When a substitutional fluorine impurity (F_O) in an amorphous oxide of Ga and Zn in the atomic ratio 1:1 (O site with Ga–O = 1.91 Å and Zn–O = 1.98, 2.00, 2.02 Å before defect formation, EF = E_CBM, chemical potentials from ½F₂ and ½O₂) is calculated with HSE06 (relaxed in HSE06) (remark: a learned potential made the glass; not checked against measurements; one site in one model), the formation energy in charge state +1 is -0.57 eV and the formation energy in charge state -1 is 0.80 eV.